Computed values

chlorinated (-111) surface of monoclinic HfO2 with terminal and bridging Cl coverages of 2.3 and 6.9 nm⁻², respectively, bis(ethylbenzene)molybdenum adsorbed, surface cell area 1.31 nm² by r2SCAN+rVV10 (remark: an electron probably moves on adsorption; includes the strain of a crowded layer) => shortest distance from the molecule's H to the surface's Cl 2.76 Å, net Bader charge of the adsorbed molecule 0.35 e
Cl-terminated Si(100)-(2×1), one Cl per surface dimer atom, bis(cyclopentadienyl)ruthenium adsorbed, surface cell area 1.18 nm² by r2SCAN+rVV10 => shortest distance from the molecule's H to the surface's Cl 2.92 Å